DFT results

* FeAlO(PO4) [P21/c, monoclinic], (010) surface, terminated by O over AlO2: r2SCAN+U calculated surface band gap 2.52 eV
* wurtzite BeO, nearest-neighbor F_O–F_O pair: DFT-HSE06 (remark: F_O–F_O(-4) may not be converged; the host may rearrange around F_O–F_O(-4); some electrons of F_O(-3) may be the host's own) association energy (n-type limit, EF = Ec, energy released on pairing) -0.12 eV